Relaxed structures from a DFT study of interstitial H near the interface of amorphous Al2O3 on bixbyite In2O3(001)

They can include metastable forms and reference structures, such as a clean host or a free molecule. Learned potentials proposed many of the starting structures, and made any amorphous part.

A periodic cell (Al44In48O138), relaxed in r2SCAN:
230
Lattice="10.1571 0 0 0 10.1571 0 0 0 26.5713" pbc="T T T"
O 6.496 4.052 0.133
O 1.973 4.515 0.328
O 3.884 9.48 0.345
In 2.672 7.792 0.953
In 7.893 2.71 1.112
In 0.082 4.968 1.114
In 0.214 9.853 1.06
In 7.606 7.768 1.155
In 5.293 0.588 1.252
In 2.707 2.771 1.264
In 5.353 5.442 1.282
O 9.319 1.26 2.083
O 1.196 6.455 2.142
O 6.304 9.108 2.13
O 4.201 4.038 2.236
O 4.001 6.803 2.331
O 1.715 9.188 2.405
O 8.732 4.146 2.483
O 6.795 6.354 2.532
O 9.072 8.681 2.473
O 3.665 1.335 2.553
O 6.505 1.757 2.627
O 1.363 3.642 2.696
In 7.82 0.137 3.322
In 2.652 5.256 3.318
In 9.966 2.683 3.69
In 0.472 7.775 3.652
In 5.508 7.777 3.669
In 4.916 2.683 3.772
In 2.652 0.161 3.997
In 7.78 5.236 4.068
O 1.338 1.707 4.821
O 6.433 3.697 4.823
O 9.093 6.819 4.794
O 3.986 8.73 4.75
O 6.776 9.204 4.844
O 8.731 1.284 4.86
O 3.647 4.149 4.903
O 1.718 6.365 4.876
O 6.298 6.452 5.232
O 1.236 9.116 5.203
O 4.082 1.345 5.274
O 9.195 4.041 5.258
In 0.139 0.503 6.217
In 2.668 2.717 6.22
In 7.761 2.71 6.229
In 5.201 4.916 6.241
In 0.142 5.596 6.221
In 2.654 7.783 6.217
In 7.735 7.79 6.202
In 5.21 9.974 6.202
O 6.316 1.378 7.152
O 1.251 4.057 7.197
O 4.078 6.452 7.202
O 9.163 9.127 7.152
O 6.777 4.142 7.548
O 8.703 6.367 7.538
O 3.621 9.217 7.527
O 1.699 1.29 7.555
O 9.098 1.734 7.627
O 1.315 6.82 7.64
O 6.385 8.757 7.611
O 4 3.682 7.663
In 7.727 0.178 8.377
In 2.661 5.252 8.439
In 0.475 2.716 8.749
In 9.914 7.784 8.746
In 5.547 2.725 8.762
In 4.836 7.81 8.751
In 2.655 0.173 9.085
In 7.735 5.273 9.09
O 9.089 3.698 9.822
O 6.381 6.849 9.838
O 1.3 8.756 9.845
O 6.766 1.302 9.896
O 3.991 1.748 9.894
O 8.675 9.207 9.897
O 1.678 4.147 9.985
O 3.61 6.391 9.972
O 1.242 1.369 10.302
O 6.326 4.099 10.291
O 9.159 6.459 10.33
O 4.05 9.156 10.302
In 7.761 2.743 11.234
In 0.07 10.005 11.227
In 5.179 0.546 11.281
In 2.644 2.683 11.318
In 0.101 4.893 11.297
In 5.226 5.648 11.306
In 2.637 7.807 11.282
In 7.674 7.821 11.279
O 4.076 4.078 12.129
O 9.169 1.393 12.204
O 6.25 9.175 12.224
O 1.203 6.412 12.359
O 6.38 1.852 12.56
O 8.702 4.171 12.598
O 6.761 6.408 12.634
O 9.045 8.792 12.612
O 1.604 9.191 12.573
O 3.98 6.943 12.739
O 3.605 1.306 12.781
O 1.329 3.593 12.77
In 7.671 0.197 13.418
In 2.71 5.251 13.41
In 4.932 2.782 13.765
In 0.284 7.742 13.763
In 9.902 2.735 13.855
In 5.475 7.834 13.985
In 2.577 10.129 14.121
In 7.864 5.381 14.168
O 8.538 1.519 14.831
O 3.878 4.207 14.797
O 6.942 9.022 14.856
O 6.707 3.723 15.048
O 8.901 7.007 14.974
O 5.722 1.383 15.194
O 9.46 4.275 15.231
O 4.134 9.265 15.157
O 2.163 6.061 15.295
O 6.009 6.274 15.319
O 1.354 8.563 15.327
O 1.41 1.09 15.437
Al 7.206 2.138 15.717
Al 8.07 8.282 15.95
Al 4.762 0.374 16.228
Al 6.001 4.829 16.245
Al 3.15 4.85 16.3
O 1.714 3.752 16.477
O 9.192 9.412 16.501
Al 1.873 7.266 16.576
Al 0.667 9.837 16.566
Al 0.186 4.641 16.651
O 3.702 1.59 17.016
Al 1.977 2.03 16.962
O 4.681 4.146 17.177
O 7.472 4.941 17.349
O 0.455 6.276 17.379
O 7.207 7.747 17.42
O 7.263 2.12 17.502
O 3.149 6.213 17.586
O 5.726 9.982 17.56
O 1.738 8.695 17.686
O 0.771 1.017 17.807
O 9.701 3.789 18.171
Al 4.119 2.962 18.402
Al 7.943 3.515 18.352
Al 7.6 6.367 18.36
Al 5.934 8.467 18.501
Al 6.636 0.858 18.726
O 2.37 2.863 18.698
O 4.227 8.152 18.99
Al 4.117 6.295 19.129
Al 0.474 6.515 19.13
O 6.033 6.44 19.19
Al 2.585 8.734 19.209
Al 0.895 3.512 19.341
Al 0.767 0.652 19.526
O 5.098 1.804 19.467
O 8.882 6.614 19.588
O 6.939 3.925 19.725
O 4.187 4.469 19.654
O 6.853 9.431 19.654
O 2.527 0.22 19.847
O 9.834 9.544 19.936
O 7.777 1.481 20.046
O 1.077 5.092 20.027
O 1.746 7.394 20.083
O 0.293 2.191 20.337
Al 5.99 5.259 20.617
Al 8.292 9.821 20.721
Al 4.021 0.916 20.792
Al 6.498 2.534 20.895
O 4.36 6.415 21.049
Al 3.763 4.021 21.343
Al 8.546 6.766 21.389
O 3.16 2.338 21.599
Al 9.213 2.265 21.647
Al 1.63 6.158 21.56
O 5.606 1.19 21.779
O 5.453 3.94 21.807
O 7.249 5.699 21.789
O 7.864 8.353 21.85
O 3.804 9.481 21.837
O 7.726 2.997 22.109
O 10.043 6.172 22.123
O 9.036 0.576 22.182
Al 4.049 7.722 22.199
O 2.416 4.633 22.281
O 0.1 3.372 22.617
Al 1.795 2.835 22.773
O 2.426 7.303 22.774
O 1.463 0.967 22.967
Al 6.933 4.226 23.136
Al 2.944 0.036 23.197
Al 10.145 0.072 23.437
Al 6.938 8.3 23.398
Al 5.749 1.182 23.517
Al 9.967 4.952 23.459
O 5.226 7.709 23.534
O 0.125 8.557 23.963
O 4.113 0.944 24.147
O 6.885 10.009 24.055
O 6.179 2.734 24.192
O 8.434 4.683 24.211
O 6.129 5.383 24.212
O 7.957 7.375 24.473
Al 1.774 7.693 24.49
O 1.73 3.205 24.567
O 0.928 5.855 24.562
O 2.527 9.332 24.627
O 9.523 1.054 24.843
Al 4.846 6.373 24.911
O 4.112 4.593 25.296
Al 2.349 4.898 25.253
Al 7.493 5.794 25.306
Al 7.942 0.368 25.408
O 3.139 6.811 25.448
Al 9.46 7.789 25.42
Al 0.516 2.289 25.552
Al 5.279 3.284 25.596
Al 3.245 0.473 25.744
O 6.025 6.747 26.314
O 0.891 8.091 26.33
O 8.618 9.156 26.329
O 1.629 1.196 26.507
O 6.958 1.197 26.538
O 4.242 2.025 26.454
O 9.629 3.252 26.549
O 8.81 6.348 26.568

A periodic cell (Al88HIn96O276, charge +1), relaxed in HSE06:
461
Lattice="10.1571 10.1571 0 -10.1571 10.1571 0 0 0 26.5713" pbc="T T T"
O -0.567 3.231 0.001
O -3.725 4 0.167
O -3.701 14.15 0.193
O 1.952 4.511 0.293
O 1.947 14.624 0.281
O -6.283 9.476 0.363
O 3.868 9.496 0.37
In -7.485 7.787 0.963
In 2.679 7.785 0.969
In -2.287 2.69 1.123
In 0.087 4.95 1.11
In 0.214 9.85 1.085
In -2.281 12.847 1.131
In 0.082 15.103 1.11
In 0.209 19.995 1.081
In 7.61 7.749 1.152
In -2.533 7.772 1.171
In 2.714 2.793 1.254
In -4.786 5.438 1.302
In 5.35 5.435 1.273
In -4.868 10.733 1.259
In 5.293 10.729 1.259
In 2.708 12.927 1.27
O -0.849 1.242 2.098
O -3.844 9.097 2.139
O 6.316 9.094 2.134
O -0.839 11.408 2.106
O 1.201 16.587 2.141
O 1.192 6.44 2.156
O 4.193 14.201 2.245
O -6.149 6.796 2.332
O 4.006 6.797 2.337
O -5.966 14.204 2.252
O -8.445 9.169 2.417
O 1.714 9.182 2.42
O -1.426 4.133 2.486
O -3.351 6.354 2.539
O -1.079 8.68 2.49
O -1.415 14.289 2.493
O -3.362 16.499 2.532
O -1.08 18.819 2.475
O -6.494 11.498 2.559
O 3.667 11.496 2.562
O -3.658 11.888 2.64
O 6.497 11.89 2.632
O 1.366 3.635 2.692
O 1.371 13.79 2.698
In 2.65 5.248 3.325
In -2.333 10.291 3.338
In 7.824 10.281 3.328
In 2.657 15.403 3.324
In -0.182 2.672 3.687
In -4.634 7.773 3.678
In 0.482 7.766 3.661
In 5.521 7.766 3.671
In -0.179 12.832 3.698
In 0.482 17.916 3.653
In -5.241 12.84 3.772
In 4.919 12.838 3.774
In -7.492 10.314 3.998
In 2.665 10.313 4.004
In -2.359 5.229 4.073
In -2.367 15.382 4.068
O 1.35 1.701 4.83
O -1.049 6.812 4.808
O -6.15 8.729 4.759
O 4.005 8.727 4.759
O 6.789 9.19 4.85
O 1.35 11.858 4.842
O -3.715 13.841 4.834
O 6.444 13.846 4.824
O -1.047 16.96 4.801
O 3.657 4.141 4.915
O 1.729 6.362 4.887
O -3.366 9.195 4.859
O -1.409 11.433 4.875
O 8.746 11.433 4.863
O 3.661 14.297 4.915
O 1.732 16.516 4.878
O -3.837 6.445 5.238
O 6.319 6.44 5.235
O -8.9 9.108 5.205
O 1.254 9.113 5.213
O -0.948 4.037 5.262
O -6.056 11.496 5.281
O 4.096 11.494 5.28
O -0.952 14.191 5.264
In 0.157 0.496 6.214
In -2.379 2.701 6.225
In 2.687 2.71 6.224
In 0.159 5.591 6.228
In -7.481 7.777 6.214
In -2.399 7.787 6.212
In 2.671 7.78 6.219
In 7.754 7.778 6.201
In -4.924 9.974 6.209
In 5.226 9.966 6.203
In 0.157 10.655 6.228
In -2.379 12.858 6.234
In 2.687 12.863 6.23
In -4.939 15.063 6.242
In 5.221 15.063 6.24
In 0.162 15.739 6.22
O 1.273 4.056 7.209
O -6.058 6.441 7.207
O 4.095 6.444 7.197
O -0.971 9.125 7.178
O -3.813 11.524 7.182
O 6.339 11.523 7.157
O 1.272 14.205 7.209
O -0.977 19.277 7.152
O -3.362 4.129 7.549
O -6.507 9.204 7.535
O 3.641 9.208 7.543
O -1.424 16.518 7.546
O -1.038 1.725 7.627
O -1.425 6.371 7.551
O 1.335 6.82 7.649
O -3.743 8.761 7.622
O 6.405 8.751 7.61
O -8.438 11.444 7.564
O 1.718 11.44 7.588
O -1.036 11.888 7.639
O -3.358 14.289 7.559
O 1.342 16.964 7.638
O -6.132 13.833 7.674
O 4.024 13.826 7.67
In 2.682 5.25 8.435
In -2.397 10.331 8.397
In 7.748 10.326 8.369
In 2.687 15.398 8.432
In 0.497 2.71 8.745
In -5.287 7.801 8.744
In 4.86 7.798 8.742
In -0.21 17.936 8.733
In -0.208 7.789 8.762
In -4.579 12.877 8.767
In 0.503 12.859 8.761
In 5.569 12.865 8.759
In -2.395 5.262 9.079
In -7.467 10.331 9.082
In 2.677 10.323 9.107
In -2.382 15.41 9.089
O -1.043 3.688 9.83
O -3.743 6.84 9.838
O 6.411 6.829 9.829
O 1.328 18.915 9.842
O 1.331 8.759 9.894
O -1.434 9.221 9.93
O 8.711 9.201 9.887
O 6.783 11.445 9.896
O -3.351 11.461 9.93
O -6.129 11.899 9.91
O 4.014 11.895 9.927
O -1.031 13.831 9.86
O 1.701 4.142 9.99
O 3.636 6.392 9.957
O 1.718 14.285 9.984
O 3.647 16.535 9.973
O 1.278 1.368 10.307
O -3.801 4.082 10.285
O -0.973 6.449 10.327
O -6.07 9.158 10.303
O 4.086 9.154 10.311
O -3.785 14.239 10.303
O -0.955 16.598 10.323
O 1.254 11.522 10.357
In -2.378 2.723 11.226
In 7.715 7.805 11.245
In 0.096 20.167 11.211
In 2.669 2.693 11.317
In 0.123 4.884 11.289
In -4.895 5.627 11.285
In 5.248 5.623 11.276
In -7.48 7.807 11.254
In -2.434 7.808 11.276
In 2.69 7.819 11.302
In 0.125 9.994 11.296
In -4.94 10.71 11.285
In 5.203 10.688 11.297
In 2.687 12.842 11.341
In -2.363 12.894 11.268
In 0.155 15.04 11.294
O -6.044 14.212 12.146
O -0.968 1.384 12.216
O -3.877 9.167 12.228
O 6.307 9.156 12.217
O 4.133 14.226 12.181
O 1.229 6.413 12.345
O 1.264 16.567 12.343
O -0.976 11.533 12.361
O -1.43 4.151 12.597
O -3.379 6.401 12.608
O -1.065 8.786 12.63
O -8.517 9.183 12.562
O -3.723 12.002 12.619
O 6.405 11.98 12.564
O -1.382 14.295 12.622
O -3.331 16.535 12.603
O -1.076 18.936 12.591
O -6.146 6.947 12.73
O 4.04 6.874 12.679
O 1.68 9.175 12.665
O 1.334 3.591 12.778
O -6.505 11.484 12.784
O 3.613 11.474 12.844
O 1.402 13.808 12.772
In 2.715 5.274 13.385
In -2.482 10.309 13.42
In 7.708 10.347 13.394
In 2.792 15.42 13.413
In 0.328 17.881 13.693
In 0.385 7.741 13.788
In 4.951 12.88 13.807
In -5.217 12.961 13.802
In -0.26 2.759 13.879
In -4.647 7.806 13.946
In 5.563 7.775 13.899
In -0.138 12.85 13.871
In -2.287 5.342 14.141
In -7.54 10.151 14.065
In -2.253 15.491 14.154
In 2.58 10.189 14.281
O 3.818 4.266 14.794
O -1.264 7.022 14.845
O -3.199 8.997 14.872
O 4.213 9.048 14.946
O 7.05 8.995 14.859
O 8.605 11.601 14.871
O 4.094 14.506 14.861
O -3.452 3.634 15.002
O -1.164 17.122 14.968
O -6.029 9.264 15.129
O 1.045 11.508 15.074
O -3.41 13.802 15.094
O 2.102 6.27 15.249
O -1.506 11.296 15.197
O 5.784 11.447 15.206
O -4.397 11.499 15.174
O -0.737 14.315 15.25
O -0.789 4.245 15.296
O -4.01 6.248 15.292
O 6.172 6.235 15.267
O 2.2 16.216 15.284
O 1.285 18.705 15.323
O 1.097 8.864 15.449
O -8.722 11.228 15.392
Al 7.246 12.244 15.724
Al -2.921 12.202 15.772
Al -2.218 8.058 15.932
Al 8.065 8.134 15.942
Al -4.26 4.734 16.132
Al -0.045 10.286 16.083
Al 4.824 10.276 16.065
Al -5.426 10.545 16.204
Al 3.04 4.933 16.285
O 3.341 11.224 16.258
Al -4.128 14.981 16.252
Al 3.152 15 16.313
O 1.588 3.843 16.417
O 1.73 13.892 16.382
Al -9.353 9.85 16.53
Al 0.19 14.766 16.617
Al 1.878 17.407 16.566
Al 0.047 4.763 16.727
Al 1.624 7.29 16.666
Al 1.928 12.12 16.728
O -0.888 19.401 16.762
Al 1.964 2.124 16.909
O -1.064 9.032 16.907
O -6.47 11.806 16.914
O -5.528 14.398 17.119
O 0.055 6.5 17.212
O 4.636 14.173 17.197
O -2.786 4.838 17.339
O -3.146 7.637 17.389
O 7.252 7.728 17.441
O -2.687 15.113 17.385
O 0.5 16.385 17.36
O 0.627 11.149 17.532
O 7.29 12.21 17.506
O -2.893 12.258 17.547
O 2.766 6.118 17.643
O 5.609 9.879 17.568
O -4.493 9.997 17.558
O 3.172 16.347 17.594
O 0.766 1.049 17.72
O -8.362 8.705 17.652
H 9.107 9.331 17.722
O 1.406 8.478 18.043
O -0.432 13.924 18.135
O -0.453 3.949 18.326
Al -2.707 6.263 18.347
Al -0.361 8.069 18.337
Al -2.221 3.463 18.393
Al -6.031 13.222 18.39
Al -2.209 13.682 18.355
Al -2.499 16.526 18.427
Al -4.302 8.477 18.485
O 2.398 12.835 18.49
O 2.365 2.899 18.592
Al 5.882 8.306 18.603
Al 4.099 13.297 18.607
Al 6.504 10.981 18.703
Al -3.616 11.034 18.76
O 4.161 7.955 18.924
O -5.979 8.17 19.037
Al 0.548 16.513 19.125
Al -6.11 6.335 19.202
O -4.233 6.386 19.216
Al -7.621 8.761 19.234
Al 2.617 8.652 19.311
Al 0.751 10.723 19.265
Al 0.949 13.556 19.255
Al 1.018 3.654 19.413
Al 3.332 6.143 19.384
O 6.28 6.628 19.421
O -1.424 6.901 19.432
O 4.974 11.934 19.392
O -5.112 11.981 19.441
Al 0.719 0.753 19.454
O 4.279 4.499 19.605
O -3.353 9.42 19.619
O -0.464 9.442 19.619
O 6.774 9.446 19.649
O -1.155 16.718 19.581
O -3.294 3.922 19.72
O -3.194 14.063 19.729
O 4.048 14.661 19.734
O -0.455 19.809 19.674
O 2.463 10.348 19.77
O -7.72 10.408 19.848
O 7.685 11.648 20.001
O 1.196 15.112 19.984
O -2.42 11.593 20.085
O 1.764 17.486 20.05
O 0.258 12.212 20.15
O 0.27 2.279 20.276
O 1.871 4.913 20.29
O 2.142 7.32 20.323
Al -4.234 15.45 20.567
Al -4.166 5.293 20.672
Al -1.932 9.806 20.682
Al 8.25 9.846 20.66
Al 3.956 11.089 20.779
Al -6.221 11.165 20.802
Al -3.722 12.729 20.92
Al 6.519 12.705 20.917
O -5.821 6.415 21.109
O 4.298 6.245 21.175
Al -1.568 6.793 21.26
Al 3.669 4.202 21.362
Al -1.63 16.876 21.355
Al -0.987 12.368 21.512
O 3.105 12.547 21.534
Al 3.754 14.231 21.452
O -7.067 12.606 21.558
Al 1.645 16.316 21.603
Al -0.873 2.297 21.666
O -2.84 5.715 21.733
Al 1.693 6.17 21.667
O 7.895 8.344 21.797
O -2.275 8.358 21.811
O -6.411 9.508 21.821
O 3.78 9.488 21.8
O -4.624 11.363 21.765
O 5.55 11.403 21.754
O -4.737 14.085 21.773
O 5.462 14.125 21.828
O -2.908 15.801 21.787
O -0.091 6.132 22.012
O -0.999 10.654 22.035
O -2.394 2.993 22.106
O 9.109 10.73 22.088
O -2.45 13.075 22.127
O -0.103 16.29 22.07
Al 4.008 7.691 22.18
Al -6.123 7.764 22.219
O 0.089 13.498 22.44
O 2.402 14.814 22.37
O 0.152 3.411 22.607
O 2.515 4.673 22.687
Al 1.747 12.954 22.747
O 2.412 17.494 22.772
Al 1.847 2.884 22.859
O 2.426 7.355 22.882
O -8.688 11.146 22.985
O 1.491 11.104 22.954
Al -3.237 14.386 23.094
Al -3.191 4.209 23.163
Al 2.951 10.144 23.216
Al -7.227 10.196 23.218
Al 6.943 8.294 23.345
Al -0.009 0.086 23.427
Al -0.18 4.992 23.437
Al -3.204 8.311 23.37
Al 0.001 10.231 23.418
Al -0.171 15.058 23.407
O -4.917 7.723 23.516
O 5.232 7.715 23.485
Al 5.738 11.339 23.498
Al -4.428 11.359 23.502
O 0.128 8.575 23.978
O -3.256 10.031 24.006
O 6.898 10.017 24.002
O 0.13 18.733 23.962
O 4.115 11.088 24.136
O -1.711 4.707 24.196
O -4.011 5.393 24.19
O -6.053 11.099 24.154
O -4.001 12.895 24.197
O 6.178 12.888 24.183
O -1.706 14.833 24.17
O -4.02 15.533 24.213
O -2.191 17.553 24.44
O -2.193 7.408 24.462
O 1.61 13.375 24.515
O 0.919 16.015 24.522
Al 1.768 17.851 24.506
O 1.694 3.158 24.641
O 0.885 5.89 24.583
Al 1.78 7.71 24.561
O -7.624 9.325 24.642
O 2.514 9.357 24.675
O -0.665 1.059 24.816
O -0.657 11.225 24.791
Al -5.317 6.347 24.903
Al 4.848 6.357 24.916
Al 2.344 4.876 25.191
O 4.087 14.72 25.206
Al 2.324 15.048 25.213
Al -2.656 5.844 25.279
Al -2.636 15.975 25.25
O 4.12 4.601 25.352
Al -0.688 7.8 25.425
Al -2.222 10.524 25.393
Al 7.927 10.507 25.396
O 3.14 16.949 25.441
Al -0.693 17.952 25.41
O 3.153 6.822 25.48
Al 0.482 2.26 25.593
Al 0.477 12.443 25.563
Al -4.886 13.432 25.611
Al 5.253 13.427 25.587
Al -6.926 10.627 25.764
Al 3.233 10.643 25.763
O -4.135 6.713 26.304
O 6.046 6.731 26.309
O -1.528 9.169 26.333
O 8.622 9.153 26.328
O 0.898 18.233 26.324
O 0.894 8.097 26.351
O 4.217 12.174 26.446
O -8.562 11.32 26.54
O -3.204 11.327 26.543
O 6.944 11.328 26.532
O 1.604 11.367 26.513
O -5.936 12.164 26.461
O -1.343 16.507 26.542
O -1.359 6.365 26.564
O -0.566 13.392 26.567
